Simulation summary

Crystal & Symmetry & System & Method & Result \\
\hline
NiMgO$_2$ & R$\bar{3}$m & - & PBEsol & minimum optical phonon frequency ω$_{min}$ at the Γ point (imaginary modes negative) 234.9 cm-1 \\
chalcopyrite ZnSiAs2 & I-42d & -1% biaxial strain in the (100) plane & PBEsol & hole effective mass (harmonic mean over directions) 0.148 mₑ; ΔE vs. the undeformed cell 2.025 meV/atom \\